free-standing (010) slab of polar orthorhombic (Pca21) ZrO2 with 2 cation layers, polar along c, each face carrying 2 × 2 F in place of 2 O per 27 Å²; HSE06 on r2SCAN+rVV10 geometries (remark: not checked against measurements; it may have no barrier to the lower form; only metastable); surface energy (mean of both faces, relative to the crystal and free HF and H2O at 0 K): -0.92 J m⁻²; formation energy relative to bulk monoclinic P21/c and gas-phase HF and H2O at 0 K: -708.8 meV per cation